Calculated properties

As2 Ca1 Ga2 O7 (R32), neutral O_i, 36-atom cell, from the pure elements by SevenNet-0+D3(BJ) (machine-learned potential) => defect formation energy -1.2 eV
In3 O2 Y9 (P-3m1), neutral Vac_Y (14-fold site), 28-atom cell, from the pure elements by hybrid DFT (HSE06) (remark: doubtful: it includes the strain energy of another functional's geometry) => defect formation energy 0.9 eV